First-principles data

Calculations on a 2D slab of PtSnS$_2$Se$_2$ (P2/m, monoclinic) (3-layer-thick film) with r2SCAN+rVV10 yield an ionization potential of 6.07 eV. With r2SCAN+rVV10, we obtain for a sheet of NbOI2 (C2) (3 layers) an ionization potential of 5.49 eV.